DFT results

1. Y3Rh5B2 (P4/mbm): r²SCAN imaginary dielectric function ε_2 (interband only) at 0.5 eV 50, imaginary dielectric function ε_2 (interband only) at 0.75 eV 44, imaginary dielectric function ε_2 (interband only) at 1 eV 31, imaginary dielectric function ε_2 (interband only) at 1.25 eV 25, imaginary dielectric function ε_2 (interband only) at 1.5 eV 22, imaginary dielectric function ε_2 (interband only) at 2 eV 16
2. Sc3Cu2Ga9 (Immm): r²SCAN imaginary dielectric function ε_2 (interband only) at 0.5 eV 74, imaginary dielectric function ε_2 (interband only) at 0.75 eV 41, imaginary dielectric function ε_2 (interband only) at 1 eV 40, imaginary dielectric function ε_2 (interband only) at 1.25 eV 36, imaginary dielectric function ε_2 (interband only) at 1.5 eV 31, imaginary dielectric function ε_2 (interband only) at 2 eV 34
3. Hf3Ru2Ag (P4/mmm): r²SCAN imaginary dielectric function ε_2 (interband only) at 3 eV 12, imaginary dielectric function ε_2 (interband only) at 5 eV 12
4. Nb2Mo4Si5 (Ibam): r²SCAN imaginary dielectric function ε_2 (interband only) at 0.5 eV 104, imaginary dielectric function ε_2 (interband only) at 0.75 eV 58, imaginary dielectric function ε_2 (interband only) at 1 eV 36, imaginary dielectric function ε_2 (interband only) at 1.25 eV 27, imaginary dielectric function ε_2 (interband only) at 1.5 eV 23, imaginary dielectric function ε_2 (interband only) at 2 eV 21